Computed values

Ge$_{2}$SbGaTe$_{5}$ in P3m1, under biaxial strain of +0.5% in the (0001) plane / rev-vdW-DF2 (remark: doubtful) / density of states within about 0.2 eV of the Fermi level: 0.263 states/eV per atom
PtRh$_{2}$Ni$_{3}$Al$_{6}$ in Pmm2, under biaxial strain of +4.5% in the (100) plane / DFT-r2SCAN / density of states within about 0.4 eV of the Fermi level: 0.382 states/eV per atom